| Crystal | Space group | Theory | Result |
|---|---|---|---|
| Y2CuGa2 | C2/m | r2SCAN meta-GGA | states at the Fermi level per eV per atom of its element (Y 4d) 0.62; states at the Fermi level per eV per atom of its element (Cu 3d) 0.10; states at the Fermi level per eV per atom of its element (Ga 4s) 0.014; states at the Fermi level per eV per atom of its element (Ga 4p) 0.35 |
| La2Cu2AsO2Se | #99 | r2SCAN meta-GGA | states at the Fermi level per eV per atom of its element (Se 4p) 0.18 |
| Zn2Ga4Sn | #12 | r2SCAN meta-GGA | states at the Fermi level per eV per atom of its element (Zn 3d) 0.010; states at the Fermi level per eV per atom of its element (Ga 4s) 0.079; states at the Fermi level per eV per atom of its element (Ga 4p) 0.27; states at the Fermi level per eV per atom of its element (Sn 5s) 0.060; states at the Fermi level per eV per atom of its element (Sn 5p) 0.31 |
| Ni8Pt6Zn | P-1 | r2SCAN meta-GGA | states at the Fermi level per eV per atom of its element (Ni 3d) 1.09; states at the Fermi level per eV per atom of its element (Pt 5d) 0.55; states at the Fermi level per eV per atom of its element (Zn 3d) 0.012 |
| Sc4GaC2S | #187 | r2SCAN meta-GGA | states at the Fermi level per eV per atom of its element (Sc 3d) 0.28; states at the Fermi level per eV per atom of its element (Ga 4s) 0.044; states at the Fermi level per eV per atom of its element (Ga 4p) 1.25; states at the Fermi level per eV per atom of its element (C 2p) 0.041; states at the Fermi level per eV per atom of its element (S 3p) 0.004 |
| Hf3CoGe3 | #12 | r2SCAN meta-GGA | states at the Fermi level per eV per atom of its element (Hf 5d) 0.51; states at the Fermi level per eV per atom of its element (Co 3d) 0.75; states at the Fermi level per eV per atom of its element (Ge 4s) 0.009; states at the Fermi level per eV per atom of its element (Ge 4p) 0.11 |
| Sc4Sn2CN | P-3m1 | r2SCAN meta-GGA | states at the Fermi level per eV per atom of its element (Sc 3d) 0.63; states at the Fermi level per eV per atom of its element (Sn 5s) 0.022; states at the Fermi level per eV per atom of its element (Sn 5p) 0.22; states at the Fermi level per eV per atom of its element (C 2p) 0.018; states at the Fermi level per eV per atom of its element (N 2p) 0.021 |
| Ti3CN2 | Immm | r2SCAN meta-GGA | states at the Fermi level per eV per atom of its element (Ti 3d) 0.59; states at the Fermi level per eV per atom of its element (C 2p) 0.099; states at the Fermi level per eV per atom of its element (N 2p) 0.11 |
| GdCo3Ga2 | #191 | r2SCAN meta-GGA | states at the Fermi level per eV per atom of its element (Gd 5d) 0.36; states at the Fermi level per eV per atom of its element (Gd 4f) 0.029; states at the Fermi level per eV per atom of its element (Co 3d) 0.84; states at the Fermi level per eV per atom of its element (Ga 4s) 0.020; states at the Fermi level per eV per atom of its element (Ga 4p) 0.29 |
| MnFeZn6 | P4/mmm | r2SCAN meta-GGA | states at the Fermi level per eV per atom of its element (Mn 3d) 0.68; states at the Fermi level per eV per atom of its element (Fe 3d) 0.73; states at the Fermi level per eV per atom of its element (Zn 3d) 0.009 |
| NdCuAl3 | I4mm | r2SCAN meta-GGA | states at the Fermi level per eV per atom of its element (Nd 5d) 0.50; states at the Fermi level per eV per atom of its element (Cu 3d) 0.058; states at the Fermi level per eV per atom of its element (Al 3p) 0.17 |
| YAlGe | Cmcm | r2SCAN meta-GGA | states at the Fermi level per eV per atom of its element (Y 4d) 0.37; states at the Fermi level per eV per atom of its element (Al 3p) 0.090; states at the Fermi level per eV per atom of its element (Ge 4s) 0.017; states at the Fermi level per eV per atom of its element (Ge 4p) 0.22 |